DFT results

We ran r²SCAN on interstitial H in amorphous InGaZnO4 (cooled at 270 K/ps) (charge 0, with H bonded to Zn at 1.68 Å, Zn at 1.70 Å, and 2.40 Å from the nearest O) (remark: a learned potential made the glass) and found that its q_Bader(H) is -0.25 e.
We ran r²SCAN on an excess hydrogen atom in a-Ti₄₂Si₈N₅₀ (in one cell, at the most stable site, with nearby atoms Ti 1.91, Ti 1.94, Ti 2.16 Å away) (remark: a learned potential made the glass) and found that its Bader effective charge of H is -0.64 e, its approximate partial volume of H is 0.2 Å³ and its greatest distance moved by a host atom (one of the titanium atoms) is 0.07 Å.
We ran r²SCAN on H at an interstitial site in amorphous In-Ga oxide (In:Ga = 1:2 at. ratio) (charge 0, with H bonded to Ga at 2.04 Å, and 2.29 Å from the nearest O) (remark: a learned potential made the glass) and found that its q_Bader(H) is -0.01 e.
When a single H substituting for one O in amorphous Ga–Zn oxide of composition Ga:Zn = 1:5 (charge 0, with H bonded to Ga at 1.61 Å, Zn at 1.92 Å, and 2.77 Å from the nearest O) is calculated with r²SCAN (remark: a learned potential made the glass), the q_Bader(H) is -0.46 e.
We ran r²SCAN on H at an interstitial site in amorphous In-Zn oxide (In:Zn = 1:2 at. ratio) (charge 0, with H bonded to Zn at 1.66 Å, Zn at 1.78 Å, and 2.28 Å from the nearest O) (remark: a learned potential made the glass) and found that its q_Bader(H) is -0.24 e.
We ran r²SCAN on interstitial H in amorphous In-Zn oxide (In:Zn = 5:1) (charge 0, with H bonded to Zn at 1.75 Å, In at 2.10 Å, and 2.29 Å from the nearest O) (remark: a learned potential made the glass) and found that its q_Bader(H) is -0.28 e.
We ran r²SCAN on an O vacancy occupied by a single H atom in amorphous In-Ga-Zn-O (In:Ga:Zn = 2:1:1) (charge 0, with H bonded to Ga at 1.63 Å, Zn at 1.91 Å, and 2.35 Å from the nearest O) (remark: a learned potential made the glass) and found that its q_Bader(H) is -0.47 e.